With LAK + Boltzmann transport with a constant mean free path, we obtain for C1 La3 Tl1 (Pm3̄m) (after r2SCAN structural relaxation) (remark: the same calculation in r2SCAN missed its lab check) a 295 K Hall concentration (unsigned, from the mean Hall coefficient) of 0.841 ×10²² cm⁻³ and a Hall mobility per nm of mean free path at 295 K of 1.78 cm² V⁻¹ s⁻¹.
Calculations on As2 Ni1 Zr2 (P6₃/mmc) (after r2SCAN structural relaxation) with PBEsol + Boltzmann transport with a constant mean free path (remark: the same calculation in r2SCAN missed its lab check) yield a 295 K Hall concentration (unsigned, from the mean Hall coefficient) of 0.213 ×10²² cm⁻³ and a Hall mobility per nm of mean free path at 295 K of 6.42 cm² V⁻¹ s⁻¹.
With r2SCAN + Boltzmann transport with a constant mean free path, we obtain for Ga2 Ni1 Sc1 (Cmcm) (structure optimized with r2SCAN, axes chosen so that b > c > a) (remark: this method missed its lab check) a 295 K Hall concentration (unsigned, from the mean Hall coefficient) of 1.81 ×10²² cm⁻³ and a Hall mobility per nm of mean free path at 295 K of 2.22 cm² V⁻¹ s⁻¹.
With PBEsol + Boltzmann transport with a constant mean free path, we obtain for ZrAl3-type Pd₃Tl (after r2SCAN structural relaxation) (remark: the same calculation in r2SCAN missed its lab check) a 295 K Hall concentration (unsigned, from the mean Hall coefficient) of 0.441 ×10²² cm⁻³ and a Hall mobility per nm of mean free path at 295 K of 3.43 cm² V⁻¹ s⁻¹.
With LAK + Boltzmann transport with a constant mean free path, we obtain for tetragonal titanium dihydride (after r2SCAN structural relaxation) (remark: the same calculation in r2SCAN missed its lab check) a 295 K Hall concentration (unsigned, from the mean Hall coefficient) of 2.22 ×10²² cm⁻³ and a Hall mobility per nm of mean free path at 295 K of 1.83 cm² V⁻¹ s⁻¹.
Calculations on B4 Ir3 Sc1 (P6₃/m) (after r2SCAN structural relaxation) with LAK + Boltzmann transport with a constant mean free path (remark: the same calculation in r2SCAN missed its lab check) yield a 295 K Hall concentration (unsigned, from the mean Hall coefficient) of 0.233 ×10²² cm⁻³ and a Hall mobility per nm of mean free path at 295 K of 4.74 cm² V⁻¹ s⁻¹.
Calculations on Br2 La2 P1 (P3̄m1) (after r2SCAN structural relaxation) with r2SCAN + SOC + Boltzmann transport with a constant mean free path (remark: the same calculation in r2SCAN missed its lab check; without dispersion, so weakly bound layers or chains may lie too far apart; so anisotropic that a polycrystal's value can lie far from the mean; numerically unsure, as it hardly conducts in one direction) yield a 295 K Hall concentration (unsigned, from the mean Hall coefficient) of 1.02 ×10²² cm⁻³.
With HSE06 + Boltzmann transport with a constant mean free path, we obtain for α-MoSi2 (I4/mmm) (r2SCAN structure) (remark: the same calculation in r2SCAN missed its lab check) a 295 K Hall concentration (unsigned, from the mean Hall coefficient) of 0.778 ×10²² cm⁻³ and a Hall mobility per nm of mean free path at 295 K of 1.10 cm² V⁻¹ s⁻¹.
Calculations on antiperovskite Sc₃TlC (after r2SCAN structural relaxation) with LAK + Boltzmann transport with a constant mean free path (remark: the same calculation in r2SCAN missed its lab check; its Fermi surface is small, so slight doping could change this greatly) yield a 295 K Hall concentration (unsigned, from the mean Hall coefficient) of 0.0338 ×10²² cm⁻³ and a Hall mobility per nm of mean free path at 295 K of 6.08 cm² V⁻¹ s⁻¹.
Calculations on As6 Ge6 Na1 (C2/m) (structure optimized with r2SCAN, axes chosen so that a > c > b) with r2SCAN + Boltzmann transport with a constant mean free path (remark: this method missed its lab check; so anisotropic that a polycrystal's value can lie far from the mean) yield a 295 K Hall concentration (unsigned, from the mean Hall coefficient) of 0.593 ×10²² cm⁻³ and a Hall mobility per nm of mean free path at 295 K of 2.84 cm² V⁻¹ s⁻¹.
With LAK + Boltzmann transport with a constant mean free path, we obtain for L12 VRh₃ (after r2SCAN structural relaxation) (remark: the same calculation in r2SCAN missed its lab check) a 295 K Hall concentration (unsigned, from the mean Hall coefficient) of 9.36 ×10²² cm⁻³ and a Hall mobility per nm of mean free path at 295 K of 0.709 cm² V⁻¹ s⁻¹.
Calculations on Au1 La2 (Pnma) (at the r2SCAN equilibrium geometry, lattice constants ordered b < a < c) with r2SCAN + Boltzmann transport with a constant mean free path (remark: this method missed its lab check; so anisotropic that a polycrystal's value can lie far from the mean) yield a 295 K Hall concentration (unsigned, from the mean Hall coefficient) of 2.76 ×10²² cm⁻³ and a Hall mobility per nm of mean free path at 295 K of 1.09 cm² V⁻¹ s⁻¹.
Calculations on BaAu2In2 (Pnma) (r2SCAN structure, axes b < a < c) with PBEsol + Boltzmann transport with a constant mean free path (remark: the same calculation in r2SCAN missed its lab check; so anisotropic that a polycrystal's value can lie far from the mean) yield a 295 K Hall concentration (unsigned, from the mean Hall coefficient) of 2.06 ×10²² cm⁻³ and a Hall mobility per nm of mean free path at 295 K of 1.53 cm² V⁻¹ s⁻¹.
With r2SCAN + Boltzmann transport with a constant mean free path, we obtain for As6 Mg4 Rh7 (Im3̄m) (after r2SCAN structural relaxation) (remark: this method missed its lab check; the bands' parts of the mean Hall coefficient nearly cancel, so unequal scattering could change even its sign) a 295 K Hall concentration (unsigned, from the mean Hall coefficient) of 3.09 ×10²² cm⁻³ and a Hall mobility per nm of mean free path at 295 K of 0.719 cm² V⁻¹ s⁻¹.
With LAK + Boltzmann transport with a constant mean free path, we obtain for Cd3 Y1 (Fm3̄m) (after r2SCAN structural relaxation) (remark: the same calculation in r2SCAN missed its lab check) a 295 K Hall concentration (unsigned, from the mean Hall coefficient) of 1.58 ×10²² cm⁻³ and a Hall mobility per nm of mean free path at 295 K of 2.53 cm² V⁻¹ s⁻¹.
With r2SCAN + SOC + Boltzmann transport with a constant mean free path, we obtain for Cl1 H1 Lu1 (R3̄m) (after r2SCAN structural relaxation) (remark: the same calculation in r2SCAN missed its lab check; without dispersion, so weakly bound layers or chains may lie too far apart; so anisotropic that a polycrystal's value can lie far from the mean; numerically unsure, as it hardly conducts in one direction) a 295 K Hall concentration (unsigned, from the mean Hall coefficient) of 0.0990 ×10²² cm⁻³.